1. the reaction Ru(acac)3* + H* → Ru(acac)2* + Hacac* on Al-terminated RuAl(100), Hacac: acetylacetone (enol), acac: acetylacetonate: harmonic transition-state theory on optB88-vdW//rev-vdW-DF2 (remark: the same calculation in rev-vdW-DF2 missed its lab check on barriers; the path may rise further; only an estimate, as no saddle converged) log10 of the forward reaction rate per site in s⁻¹ at unit coverages and 200 °C 9.3, log10 of the forward reaction rate per site in s⁻¹ at unit coverages and 300 °C 9.8, log10 of the forward reaction rate per site in s⁻¹ at unit coverages and 400 °C 10.2, base-10 logarithm of the per-site reverse rate constant in s⁻¹ at 300 °C and unit coverages -24.8
2. the Ru adatom on hcp Ru(11-20), ideal cut: RPBE (remark: not checked against measurements; uses lower magnetic states in which it wasn't relaxed; this ideal face wouldn't be stable in equilibrium) formation energy, with the bulk as the reference state 0.12 eV
3. clean molybdenum (110) surface, tetrakis(dimethylamido)molybdenum adsorbed on a full inhibitor layer of butanethiol (bound by BuSH → C4H9S* + ½ H2; 5.9 per nm²), less one molecule per cell,, 1.54 nm² cell: optB88-vdW//r2SCAN+rVV10 (remark: not checked against measurements; its electronic state is in doubt) ΔE$_{ads}$ for the molecularly adsorbed state (negative = stable) -0.82 eV
4. amorphous mixed oxide of indium, gallium and zinc in the atomic proportions 2:1:1, O atom (bonded to 2 In and 2 Zn; 2.51 Å from the defect) at an O vacancy holding two H (charge +2; as one H on metal and a hydroxyl; the missing O was bonded to 1 In, 1 Ga and 2 Zn; nearest metals In at 1.8 Å, Zn at 2.0 Å, Zn at 2.2 Å, Ga at 2.4 Å and Zn at 3.6 Å): HSE06 on r2SCAN geometries (remark: such values missed their lab check; a learned potential made the glass) electric quadrupole coupling constant C_Q of the O-17 nucleus -2.65 MHz